First-principles data

compound & system & method & remark & result \\
\hline
antipolar Pbca HfO$_2$ (100) slab in vacuum (6 cation layers) & top and bottom surfaces each with 2 H$_2$O added per 26 Å², Miller indices of the 10.0 × 5.2 × 5.0 Å cell & r²SCAN+rVV10 & not checked against measurements; sensitive to the arrangement of H & abs. face-to-face vacuum-level offset 0.00 eV; ionization potential change ΔI compared with the bare slab (bulk valence band top to vacuum level, both faces averaged) -0.60 eV \\
freestanding Hf$_{0.5}$Zr$_{0.5}$O$_2$ membrane with (010) faces and 6 cation layers, derived from the monoclinic P21/c polymorph & cations ordered in alternating Hf and Zr planes, 3 H$_2$O per surface, in-plane cell area 27 Å² & r²SCAN+rVV10 & not checked against measurements; some molecules are loosely bound and turn easily; sensitive to the arrangement of H & abs. face-to-face vacuum-level offset 0.07 eV; ionization potential change ΔI compared with the bare slab (bulk valence band top to vacuum level, both faces averaged) -2.41 eV \\
I41/amd TiO$_2$ (anatase) as a freestanding (112) slab 6 cation layers thick & 1 HCl adsorbed on each surface per 29 Å² cell & PBEsol on r²SCAN+rVV10 geometries & not checked against measurements; sensitive to the arrangement of H & abs. face-to-face vacuum-level offset 0.01 eV \\
freestanding Al$_2$O$_3$ thin film with (100) surfaces and 6 cation layers derived from the bulk θ structure (C2/m) & indexed on a 11.8 × 2.9 × 5.6 Å cell, 2×1 cell, with 2 × (O replaced by NH) on each face per 33 Å² cell & LDA on r²SCAN+rVV10 geometries & not checked against measurements; sensitive to the arrangement of H & abs. face-to-face vacuum-level offset 0.00 eV \\
free-standing ZrO$_2$ slab (parent phase: tetragonal P42/nmc, orientation: (101), cation layers: 5) & top and bottom surfaces each with 3 H$_2$O added per 45 Å², Miller indices of the 3.6 × 3.6 × 5.2 Å cell & r²SCAN+rVV10 & not checked against measurements; sensitive to the arrangement of H & abs. face-to-face vacuum-level offset 0.00 eV; ionization potential change ΔI compared with the bare slab (bulk valence band top to vacuum level, both faces averaged) -1.09 eV \\
a free-standing (11-20) film of 6 cation layers cut from α (corundum, R-3c) Ga2O3 & indexed on a 5.0 × 5.0 × 13.4 Å cell, with 2 H2O taken up on each face per 39 Å² cell & PBEsol on r²SCAN+rVV10 geometries & not checked against measurements; sensitive to the arrangement of H & abs. face-to-face vacuum-level offset 0.00 eV \\
freestanding GaN thin film with (10$\bar{1}$0) orientation and 6 cation layers derived from the wurtzite structure (P63mc) & 2 by 1 cell, each surface having taken up 3 H$_2$O for every 33 Å² & r²SCAN+rVV10 & not checked against measurements; some molecules are loosely bound and turn easily; sensitive to the arrangement of H & abs. face-to-face vacuum-level offset 0.00 eV; ionization potential change ΔI compared with the bare slab (bulk valence band top to vacuum level, both faces averaged) 0.28 eV \\
a free-standing (10-10) film of 6 cation layers cut from wurtzite (P63mc) AlN & 2×1 cell, with 3 H2O taken up on each face per 31 Å² cell & r²SCAN+rVV10 & not checked against measurements; some molecules are loosely bound and turn easily; sensitive to the arrangement of H & abs. face-to-face vacuum-level offset 0.00 eV; ionization potential change ΔI compared with the bare slab (bulk valence band top to vacuum level, both faces averaged) 0.21 eV \\